We ran GGA-PBEsol on Zr<sub>4</sub>CuIn<sub>3</sub> in P4/mmm and found that its near-Fermi-level density of states (DOS, window half-width ≈ 0.2 eV) is 0.603 states/eV per atom, its isotropic shear modulus μ (Hill approximation) is 52.84 GPa, its polycrystalline Young's modulus (Hill) is 136.5 GPa, its elastic tensor component C<sub>11</sub> is 171.5 GPa, its elastic tensor component C<sub>12</sub> is 64.79 GPa and its elastic tensor component C<sub>13</sub> is 87.96 GPa. We ran PBEsol+D3(BJ) on Ga<sub>2</sub>Al<sub>2</sub>PAs<sub>3</sub> in P3m1 (+1% uniaxial strain along [0001]) and found that its harmonic mean of the directional hole effective masses is 0.199 m₀, its energy relative to the unstrained structure is 0.982 meV per atom and its uniaxial stress σ (positive in tension) is 1.457 GPa. When ThBi in P6<sub>3</sub>/mmc is calculated with optB86b-vdW, the isotropic shear modulus μ (Hill approximation) is 25.32 GPa, the polycrystalline Young's modulus (Hill) is 67.76 GPa, the energy relative to the CsCl-type phase is 81.50 meV per atom, the Poisson's ratio ν<sub>H</sub> in the Hill approximation is 0.338, the speed of sound (longitudinal, polycrystalline) is 3.121 km/s and the speed of sound (shear waves, polycrystal) is 1.545 km/s. When In<sub>5</sub>GaAlSb<sub>7</sub> in R3m (on the lattice of In5GaAlAs7) is calculated with r²SCAN, the mean nearest-neighbor separation is 2.766 angstrom and the mean bond length between the Sb site and its 6 nearest neighbours is 2.791 angstrom. When C<sub>7</sub>H<sub>5</sub>Br<sub>2</sub>NO<sub>2</sub> in P-1 is calculated with r2SCAN+D3(BJ), the longest Br bond length in the first coordination shell is 1.898 angstrom. We ran BEEF-vdW on PtSbS in P2<sub>1</sub>3 and found that its near-Fermi-level density of states (DOS, window half-width ≈ 0.4 eV) is 0.434 states/eV per atom. When ilmenite-type zinc metasilicate in R-3 (+2% biaxial strain in the (10-10) plane) is calculated with SG4, the theoretical lowest direct band-gap energy E<sub>dir</sub> is 3.662 eV. We ran PET-MAD-S 1.6 (machine-learned potential) on Li2RaPbSe4 in I-42m, #121 and found that its isotropic shear modulus μ (Hill approximation) is 13.81 GPa, its polycrystalline Young's modulus (Hill) is 35.57 GPa, its elastic tensor component C<sub>11</sub> is 50.36 GPa, its elastic tensor component C<sub>12</sub> is 22.09 GPa, its elastic tensor component C<sub>13</sub> is 18.86 GPa and its elastic tensor component C<sub>33</sub> is 35.68 GPa. We ran WC on Hf<sub>2</sub>Co<sub>6</sub>B in Fm-3m and found that its cell volume per atom is 11.6 Å³ per atom. We ran r²SCAN on GaSeS in P1 (remark: without LO-TO splitting) and found that its highest phonon wavenumber at q = 0 (without LO–TO splitting) is 402 cm^-1. We ran HSE06@PBE on RbGaHf<sub>2</sub>O<sub>6</sub> in P4/mmm (at 2.5 GPa) and found that its theoretical lowest direct band-gap energy E<sub>dir</sub> is 3.469 eV. When perovskite-type NdRh3B is calculated with WC, the max. atomic spin moment m<sub>s</sub> is 2.929 μB. When Hf<sub>2</sub>NbS<sub>3</sub>Te<sub>3</sub> in P3m1 is calculated with r2SCAN+D3(BJ), the cell volume per atom is 24.9 Å³ per atom. We ran GGA-PBEsol on Heusler TiPd<sub>2</sub>Al and found that its heat of formation is -0.77 eV atom⁻¹. We ran SCAN on SrRuTeO<sub>6</sub> in P312 (remark: doubtful) and found that its CBM effective mass is 3.18 m₀. When Ag<sub>2</sub>ZnCl<sub>4</sub> in C2 is calculated with GGA-PBEsol, the cell parameter a is 7.905 angstrom, the b-axis length is 11.05 angstrom, the c is 5.592 angstrom, the ρ<sub>calc</sub> is 4.065 g/cc and the mean nearest-neighbor separation is 2.348 angstrom. When LaPtNi<sub>3</sub>Pd in Imma is calculated with r²SCAN, the near-Fermi-level density of states (DOS, window half-width ≈ 0.4 eV) is 0.976 states/eV per atom. We ran r²SCAN on Y<sub>2</sub>SeO<sub>6</sub> in I-42m (on the lattice of Y2SO6) and found that its theoretical bandgap energy is 4.54 eV. When Lu<sub>3</sub>InC in Pm-3m (+1.6% biaxial strain in the (110) plane, other dimensions held) is calculated with GGA-PBEsol, the near-Fermi-level density of states (DOS, window half-width ≈ 0.2 eV) is 0.139 states/eV per atom, the energy relative to the unstrained structure is 7.275 meV per atom and the direction-averaged in-plane stress σ<sub>ip</sub> (positive for tension) is 3.537 GPa. When Rh<sub>5</sub>Pd in P-3m1 is calculated with r²SCAN, the ρ<sub>calc</sub> is 12.31 g/cc, the mean nearest-neighbor separation is 2.678 angstrom, the cell parameter a is 2.702 angstrom, the c is 13.25 angstrom and the mean bond length between the Rh site and its 12 nearest neighbours is 2.698 angstrom. We ran r²SCAN on Be<sub>3</sub>HgS<sub>4</sub> in P-43m (remark: without LO-TO splitting) and found that its highest phonon wavenumber at q = 0 (without LO–TO splitting) is 551 cm^-1. When Lu3O4Br in P4/mmm is calculated with PET-MAD-S 1.6 (machine-learned potential), the cell volume per atom is 16.1 Å³ per atom. When KAlBiH in P3m1 is calculated with GGA-PBEsol, the heat of formation is -0.26 eV atom⁻¹. When Ga<sub>2</sub>Al<sub>2</sub>P<sub>3</sub>Sb in R3m is calculated with GFN1-xTB (tight binding), the isotropic shear modulus μ (Hill approximation) is 27.81 GPa, the polycrystalline Young's modulus (Hill) is 73.53 GPa, the elastic tensor component C<sub>11</sub> is 107.7 GPa, the elastic tensor component C<sub>12</sub> is 57.25 GPa, the elastic tensor component C<sub>13</sub> is 39.13 GPa and the elastic tensor component C<sub>33</sub> is 133.6 GPa. When B2 neptunium monoarsenide is calculated with r²SCAN, the heat of formation is -1.03 eV atom⁻¹. When LiLa<sub>2</sub>NbO<sub>6</sub> in P2<sub>1</sub>/c (+0.5% uniaxial strain along [001]) is calculated with PET-MAD-S 1.6+D3(BJ) (machine-learned potential), the cell volume per atom is 12.6 Å³ per atom. We ran r²SCAN on HfGa<sub>2</sub>F<sub>8</sub> in C2/m and found that its harmonic mean of the directional hole effective masses is 1.788 m₀. We ran r²SCAN on AlB<sub>4</sub>N<sub>5</sub> in I-4m2 and found that its harmonic mean of the directional hole effective masses is 0.936 m₀. We ran HSE06 on Pt<sub>6</sub>InAl in P4/mmm (remark: doubtful: it includes the strain energy of another functional's geometry) and found that its heat of formation is -0.69 eV atom⁻¹. When VRe7 in P4/mmm (on the lattice of VW7) is calculated with HSE12, the theoretical bandgap energy is 0.00 eV. When MnFeGe in Pmmn (+2.4% biaxial strain in the (001) plane, other dimensions held) is calculated with GGA-PBEsol, the near-Fermi-level density of states (DOS, window half-width ≈ 0.2 eV) is 0.594 states/eV per atom, the DOS spin polarization near E<sub>F</sub> is -45.58 %, the max. atomic spin moment m<sub>s</sub> is 2.845 μB, the E<sub>MAE</sub> (easy axis > 0) is -0.080 meV per atom, the E<sub>MCA</sub>/V (easy axis positive) is -0.966 MJ/m³ and the orbital moment m<sub>orb</sub> of the most strongly magnetic element is 0.027 μB. We ran r2SCAN0 on C<sub>6</sub>H<sub>8</sub>N<sub>2</sub>O<sub>2</sub> in P2<sub>1</sub>/c (+2% biaxial strain in the (010) plane) and found that its theoretical bandgap energy is 4.16 eV.